Calculated properties

tetragonal ScNi4Cu2 intermetallic (I4/mmm, No. 139) by r²SCAN => n(Sc 3d) per atom summed over filled states 1.9, centre of gravity of the occupied Sc 3d states with respect to the Fermi energy -2.53 eV, n(Ni 3d) per atom summed over filled states 8.9, centre of gravity of the occupied Ni 3d states with respect to the Fermi energy -1.64 eV, n(Cu 3d) per atom summed over filled states 9.7, centre of gravity of the occupied Cu 3d states with respect to the Fermi energy -3.19 eV